formula, symmetry, system, theory, remark, result, measured
Ga2H6Sr, R3m, at the lattice parameters of RaGa2H6, HSE06+D3(BJ), -, calculated band gap 2.70 eV, -
CaZr2Ni2, I4/mmm, on the lattice of CaZr2Ir2, HISS, -, minimum optical phonon frequency ω_min at the Γ point (imaginary modes negative) 96.66 cm-1, -
Hg2S3Se3Zn4, P3m1, under uniaxial strain of +1% in the [0001] direction, HSE06 hybrid DFT, -, mean strain normal to the load axis -0.275 %, -
Au2InSb, Pmmm, -, DFT-LDA, -, mean carrier speed at the Fermi energy 10.56 10⁵ m/s, -
AuBr3Rb4, Cmmm, -, HSE06 hybrid DFT, -, calculated lowest direct bandgap 3.903 eV, -
La2O6PbSn, R-3, -, DFT (PBEsol), -, elastic stiffness c13 43.28 GPa; elastic stiffness c33 116.2 GPa; elastic stiffness c44 33.97 GPa; Poisson's ratio (Voigt–Reuss–Hill average) 0.308; longitudinal sound velocity v_l (polycrystalline) 4.503 km/s; transverse elastic wave velocity in the polycrystal 2.372 km/s, -
AlAs2B5P4, P3m1, -, PET-MAD-S 1.6 (machine-learned potential), -, elastic stiffness c44 83.09 GPa; Poisson's ratio (Voigt–Reuss–Hill average) 0.185; empirical-model Hv 15.59 GPa; longitudinal sound velocity v_l (polycrystalline) 8.594 km/s; transverse elastic wave velocity in the polycrystal 5.344 km/s; Debye temperature from elastic constants 735.0 K, -
CaNiRh, Imma, -, DFT (PBEsol), -, resistivity ρ at 300 K 19.4 μΩ·cm, -
Zr4Ti3VAs4, C2/m, -, r2SCAN meta-GGA, -, calculated band gap 0.00 eV, -
BaN2Ti, I-42d, -, optB86b-vdW, -, mean atomic volume 16.9 A^3/atom, -
IrMgTlZr, F-43m, at the lattice parameters of MgZrIrAl, r2SCAN meta-GGA, -, calculated lowest direct bandgap 1.579 eV, -
Al2Br2SSe, P-1, -, rVV10, doubtful: it relaxed to a cell whose proportions differ from the given one's by over 8%, m_h* (harmonic average over directions) 0.859 m_0; Voigt–Reuss–Hill shear modulus 9.74 GPa; Young's modulus (Voigt–Reuss–Hill average) 24.75 GPa; Poisson's ratio (Voigt–Reuss–Hill average) 0.270, -
GaAsSSe3, P1, -, DFT (PBEsol), -, unit cell dimension a 5.531 angstrom; cell length b 5.608 angstrom; lattice constant c 6.193 angstrom; theoretical density 4.540 g/cm^3; average nearest-neighbour interatomic distance 2.296 angstrom, -
CuNi2PdSc4, R-3m, shear strain of +1.5% between the [0001] and [1-100] directions, PET-OMAD-S (machine-learned potential), without LO-TO splitting, highest phonon wavenumber at q = 0 (without LO–TO splitting) 262 cm-1, -
MgRhZr2, P4mm, under 1.5 GPa pressure, HISS, without LO-TO splitting, highest phonon wavenumber at q = 0 (without LO–TO splitting) 299 cm-1, -
theta-tantalum(III) nitride, -, -, HSE06 hybrid DFT, -, calculated band gap 0.00 eV, "TaN (ε, hexagonal B35): band gap = 0 eV (a metal, no gap)"